Calculated properties

ZnInCrS4 (Imma), (121) surface, ending in half a plane of S over half a plane of Cr, half a plane of S and S, from the bulk band edges by r²SCAN -> ionization potential 6.44 eV
manganese scandium oxide (MnSc2O4) (Fd-3m), (100) surface, terminated by a half layer of Mn, with 2 O beneath, from the bulk band edges by HSE06 -> ionization potential 5.62 eV
La2TeS2 (P-3m1), (0001) surface, ending in S over La, from the bulk band edges by HSE06 -> ionization potential 6.09 eV
gallium aluminum antimonide (GaAl3Sb4) (P-43m), (110) surface, Al2Sb2-terminated, with GaAlSb2 beneath, from the bulk band edges by HSE06 -> ionization potential 5.12 eV
lime (CaO), (100) surface, CaO-terminated, with CaO beneath, from the bulk band edges by r²SCAN -> ionization potential 4.40 eV
K4Fe2O5 (P21/c), (010) surface, ending in O over O and KFe, from the bulk band edges by HSE06 -> ionization potential 4.59 eV
gadolinium scandium oxide (GdScO3) (P63/mmc), (10-11) surface, terminated by a half layer of Gd, with 2 O beneath, from the bulk band edges by HSE06 -> ionization potential 5.48 eV
Cd3BeTe4 (I-42m), (110) surface, ending in Te over 2 Cd, from the bulk band edges by HSE06 -> ionization potential 5.67 eV